PBEsol run on trigonal ZrSi5C4Ge2 (P3m1) finished: formation energy per atom = 0.14 eV atom⁻¹